DFT results

We ran r²SCAN+rVV10//rev-vdW-DF2 on the reaction Ru(CH3C(O)CHC(CH2)O)(acac)2* → Ru(acac)2* + CH3C(O)CHC(CH2)O* on Ru(0001) precovered with 15.7 Si per nm² (1.59 nm² cell, acac: acetylacetonate) (remark: this method puts whole depositions too far uphill; the search may have missed a lower arrangement of the layer) and found that its ΔE_r (each adsorbed species calculated separately) is -2.46 eV.
We ran RPBE//r²SCAN+rVV10 on the etch step (*O)SiF3 + HF(g) + H2O(g) → *OH + H2O(g) + SiF4(g) (HF breaking the last Si-O back bond, with H2O as the proton's relay; once the site has reacted with 2 HF) on amorphous SiO2 with 1.4 free OH per nm² (at the Si that starts bonded to F at 1.56, F at 1.57, F at 1.58 and O at 1.59 Å, whose 1.59 Å bond breaks, 1.45 nm² cell) (remark: not checked against measurements; one patch of a glass that a learned potential made; one site of one small amorphous model; the surface is metastable, as it has a lower form) and found that its reaction energy from separated reactants to separated products is -0.39 eV, its ΔE on going from isolated reactants to isolated products at the preferred site among those tested is -0.47 eV, its relative energy of the adsorbed product state (separated reactants = 0) is -0.29 eV and its total desorption energy of the two gaseous products is -0.10 eV.
When the reaction MoCp(CO)2(NO)* → MoCp(CO)2* + NO* on Mo(110) is calculated with RPBE//rev-vdW-DF2 (remark: this method puts whole depositions too far uphill), the ΔE_r (each adsorbed species calculated separately) is -0.38 eV.
When cleavage of the Hf–N(CH3)2 bond in adsorbed Hf(N(CH3)2)(NH), yielding Hf(NH)* + N(CH3)2*, on Hf/N-terminated HfN(100) is calculated with rev-vdW-DF2 (remark: this method puts whole depositions too far uphill; the program warned about an electronic state), the ΔE_r (each adsorbed species calculated separately) is 1.08 eV.